An O atom (in OS; bonded to S, and to Al of the surface) of reacted SOCl2 (split into OS (on Al and Ni) and 2 × Cl (on Al and Ni)) on bare NiAl (110) substrate (θ = 1.08 nm⁻²) was studied in r2SCAN ΔSCF on r2SCAN+rVV10 geometries (remark: its lab check passed, but had no case like this; other products may be lower), where its O 1s binding energy (referenced to the Fermi level, calibrated to one measured line) equals 529.96 eV.

Within binary-encounter-Bethe (BEB) theory on Hartree-Fock orbitals with an ωB97M-V threshold, gaseous GaMe2(OSiMe3) (name: dimethyl(trimethylsiloxo)gallium) (remark: not checked against measurements) is found to have a total ionisation cross section σ_ion for 10 eV electrons of 0.0594 Å², a total ionisation cross section σ_ion for 12 eV electrons of 0.508 Å², a total ionisation cross section σ_ion for 15 eV electrons of 1.98 Å², a total ionisation cross section σ_ion for 20 eV electrons of 7.06 Å², a total ionisation cross section σ_ion for 30 eV electrons of 14.2 Å² and a total ionisation cross section σ_ion for 50 eV electrons of 20.3 Å².

An In atom (bonded to 5 O; to 6 O without the defect; 2.96 Å from the defect) at interstitial H (charge +1; as a hydroxyl; nearest metals Zn at 2.3 Å, Zn at 2.6 Å, Zn at 2.7 Å, In at 2.8 Å and In at 2.8 Å) in non-crystalline In–Ga–Zn oxide with [In]:[Ga]:[Zn] = 4:2:3 was studied in LAK on r2SCAN geometries (remark: such values missed their lab check, which had only other elements; a learned potential made the glass), where its QCC C_Q for In-115 equals 275 MHz.

The point defect Fe_i in 3R-molybdenum disulfide in R3m was studied in DFT-HSE06 (remark: a lower state may be missing; a further charge may be stable; this method missed its lab check), where its max. stable charge state q equals 2 e and its lowest stable defect charge state equals 0.00 e.